Computed values

## clean, 2×1-reconstructed three-layer Ge film on Si(001), reaction AsH3(g) → AsH2* + H* (dissociative adsorption) at the two atoms of one dimer (bare Ge and bare Ge), 2.36 nm² cell
transition-state theory on HSE06-D3(BJ)//r²SCAN+rVV10 results
remark: r2SCAN+rVV10 missed its lab check on barriers
log10 of the rate of crossing the barrier in s⁻¹ (from the gas at 1 Torr, per free site, 400 °C): 2.9
log10 of the rate of crossing the barrier in s⁻¹ (from the gas at 1 Torr, per free site, 600 °C): 2.9
log10 of the rate of crossing the barrier in s⁻¹ (from the gas at 1 Torr, per free site, 800 °C): 2.9
log10 of the rate of crossing the barrier in s⁻¹ (from the gas at 1 Torr, per free site, 1000 °C): 2.9
log10 of the rate constant of crossing the barrier in s⁻¹ (from the adsorbed state, 400 °C): 6.2
log10 of the rate constant of crossing the barrier in s⁻¹ (from the adsorbed state, 600 °C): 7.6

## hydrogen-passivated silicon (110) surface outside the reaction site, reaction SiH4(g) → SiH3* + H* (dissociative adsorption) at two bonded surface atoms (bare Si and bare Si), 1.25 nm² cell
transition-state theory on RPBE//r²SCAN+rVV10 results
remark: r2SCAN+rVV10 missed its lab check on barriers
log10 of the rate of crossing the barrier in s⁻¹ (from the gas at 1 Torr, per free site, 400 °C): -1.6
log10 of the rate of crossing the barrier in s⁻¹ (from the gas at 1 Torr, per free site, 600 °C): -0.6
log10 of the rate of crossing the barrier in s⁻¹ (from the gas at 1 Torr, per free site, 800 °C): 0.1
log10 of the rate of crossing the barrier in s⁻¹ (from the gas at 1 Torr, per free site, 1000 °C): 0.6

## Ge(100)-(2×1):Cl with one Cl on each dimer atom, etch step Cl2(g) → Cl (on its neighbour Ge) + Cl (on the site's own Ge), with the surface's Ge-Ge (the named bond) parted (the first reaction of Cl2 near the Ge-Ge back bond of (*Ge)2GeCl2; once the site has reacted with 1 Cl2), 1.28 nm² cell
transition-state theory on HSE06-D3(BJ)//r²SCAN+rVV10 with a ωB97M-V cluster correction results
remark: r2SCAN+rVV10 missed its lab check on barriers; another bond may react more easily; includes the strain of a crowded layer
log10 of the rate of crossing the barrier in s⁻¹ (from the gas at 1 Torr, per free site, 25 °C): -9.0
log10 of the rate of crossing the barrier in s⁻¹ (from the gas at 1 Torr, per free site, 250 °C): -4.0
log10 of the rate of crossing the barrier in s⁻¹ (from the gas at 1 Torr, per free site, 600 °C): -1.2
log10 of the rate constant of crossing the barrier in s⁻¹ (from the adsorbed state, 25 °C): -3.0
log10 of the rate constant of crossing the barrier in s⁻¹ (from the adsorbed state, 250 °C): 3.3

## β-Si3N4(0001) with 6.0 NH2 and 6.0 NH per nm², reaction N-SiH3* + NH2 → N-SiH2* + NH3 (hydrogen abstraction by a radical; following N-H* + SiH3(NiPr2) → N-SiH3* + HNiPr2; the grafted Si is bonded to one NH of the surface), 1.50 nm² cell
transition-state theory on HSE06-D3(BJ)//r²SCAN+rVV10 results
remark: not checked against measurements
log10 of the rate of crossing the barrier in s⁻¹ (from the gas at 1 Torr, per free site, 100 °C): 3.8
log10 of the rate of crossing the barrier in s⁻¹ (from the gas at 1 Torr, per free site, 200 °C): 3.7
log10 of the rate of crossing the barrier in s⁻¹ (from the gas at 1 Torr, per free site, 300 °C): 3.7
log10 of the rate of crossing the barrier in s⁻¹ (from the gas at 1 Torr, per free site, 400 °C): 3.6

## α-cristobalite SiO2(101) with 4.9 Si-H per nm², etch step (*O)3SiH + HF(g) → (*O)2SiHF + *OH (HF breaking the Si-O back bond), 1.63 nm² cell
transition-state theory on HSE06-D3(BJ)//r²SCAN+rVV10 with a CCSD(T) cluster correction results
remark: r2SCAN+rVV10 missed its lab check on barriers
log10 of the rate of crossing the barrier in s⁻¹ (from the gas at 1 Torr, per free site, 25 °C): -15.2
log10 of the rate of crossing the barrier in s⁻¹ (from the gas at 1 Torr, per free site, 250 °C): -7.6
log10 of the rate of crossing the barrier in s⁻¹ (from the gas at 1 Torr, per free site, 600 °C): -3.5
log10 of the rate constant of crossing the barrier in s⁻¹ (from the adsorbed state, 25 °C): -9.5
log10 of the rate constant of crossing the barrier in s⁻¹ (from the adsorbed state, 250 °C): -0.4